DFT results

r2SCAN predicts that NbTa2CN2 in Cm has an average distance from N to its 6 nearest neighbors of 2.239 Å and an average distance from C to its 6 nearest neighbors of 2.237 Å.